Compound  Space group  Case  measured  Theory  Result
FePb<sub>2</sub>TaO<sub>6</sub>  #225  zirconium atom occupying an iron lattice site, 1 out of 4  -  DFT (PBEsol)  lattice parameter a 8.043 Å; ⟨d⟩ from the doped site to its 6 NNs 2.049 Å; relative change in volume per atom 2.466 %
chalcopyrite MgSiP<sub>2</sub>  #122  -  a = 5.72, c = 10.12 Å (chalcopyrite, 298 K), density = 2.3 g/cm³ (chalcopyrite, 298 K, X-ray)  DFT (PBE)  lattice parameter a 5.746 Å; unit-cell parameter c 10.25 Å; mass per unit volume 2.243 g/cc; mean nearest-neighbour distance 2.338 Å; average distance between Si and its 4 nearest neighbours 2.265 Å
InSe  Pnnm  Pb substituting for In, 1 in 16  -  DFT (PBEsol)  lattice parameter a 4.334 Å; lattice constant b 11.25 Å; unit-cell parameter c 4.147 Å; ⟨d⟩ from the doped site to its 4 NNs 2.901 Å; relative change in volume per atom -0.897 %
HfTa<sub>2</sub>Nb<sub>3</sub>N<sub>6</sub>  #6  zirconium atom occupying a niobium lattice site (site 1 of 3), 1 out of 6  -  DFT (r2SCAN)  lattice parameter a 3.007 Å; lattice constant b 5.565 Å; unit-cell parameter c 7.950 Å; ⟨d⟩ from the doped site to its 6 NNs 2.272 Å; relative change in volume per atom 1.000 %